{"formula": "Sr3Ca2O5", "sg": "R-3m", "xc": "r²SCAN", "density [g/cm³]": 4.45, "energy above competing phases [meV/atom]": 27, "cohesive energy [eV/atom]": 5.42}
{"formula": "Ni3BiN", "sg": "P3", "xc": "r2SCAN+rVV10", "density [g/cm³]": 9.14, "energy above competing phases [meV/atom]": 138, "cohesive energy [eV/atom]": 4.29, "states at Fermi level [per eV per atom]": 0.59}
{"formula": "Ta3Te5", "sg": "P21/m", "xc": "r²SCAN", "formation energy [eV/atom]": -0.4}
{"formula": "Co2PtSn", "sg": "I-4m2", "xc": "r²SCAN", "volume [Å³/atom]": 15}
{"formula": "lithium metaborate (LiBO2)", "sg": "Pca2_1", "xc": "r²SCAN", "shear modulus [GPa]": 122, "Young's modulus [GPa]": 295}
{"formula": "BaSr2O3", "sg": "P-3m1", "xc": "r²SCAN", "density [g/cm³]": 5.40, "energy above competing phases [meV/atom]": 20, "cohesive energy [eV/atom]": 5.24}
{"formula": "GeSi2O2", "sg": "P1", "xc": "r²SCAN", "density [g/cm³]": 3.19, "energy above competing phases [meV/atom]": 61, "cohesive energy [eV/atom]": 5.53}
{"formula": "LuV2Fe10", "sg": "Immm", "xc": "r²SCAN", "volume [Å³/atom]": 13}
{"formula": "Mn2RhIr", "sg": "P4/mmm", "xc": "r²SCAN", "volume [Å³/atom]": 14}
{"formula": "Mn2Pd2B", "sg": "Cmmm", "xc": "r²SCAN", "magnetic moment [μB/atom]": 0.0}
{"formula": "GeO2", "sg": "I4/m", "xc": "r²SCAN", "shear modulus [GPa]": 62, "Young's modulus [GPa]": 162, "experiment": "GeO2 (amorphous): Young's modulus = 43.1 GPa; GeO2 (rutile, P42/mnm): shear modulus = 150.9 GPa (293 K, Hill average of single-crystal elastic constants, ultrasonic pulse)"}
{"formula": "HfTi2O6", "sg": "P2_1/c", "xc": "r²SCAN", "magnetic moment [μB/atom]": 0.0}